Computed values

Task: estimate the DD-RSH-CAM result for a hydrogen-on-fluorine substitution in orthorhombic YF₃ (site 8d, coordination Y ×3, F ×8, d_avg = 2.55 Å) (remark: a further charge may be stable; the carriers may be the host's own; a charge may not be stable).
Answer: q_min (lowest stable charge state) -4 e

Task: estimate the DD-RSH-CAM result for W on Si's site in Si2ON2 (Cmc21) (remark: a further charge may be stable; the carriers may be the host's own; a charge may not be stable).
Answer: q_min (lowest stable charge state) -4 e

Task: estimate the r2SCAN with HSE06 band edges result for the cobalt interstitial in zircon (ZrSiO₄) (remark: a lower state may be missing; the carriers may be the host's own; a charge may not be stable; a further charge may be stable).
Answer: q_min (lowest stable charge state) -3 e

Task: estimate the HSE result for the silver interstitial in zircon-type HfSiO₄ (remark: a lower state may be missing; the carriers may be the host's own; a further charge may be stable; this method missed its lab check).
Answer: q_min (lowest stable charge state) -1 e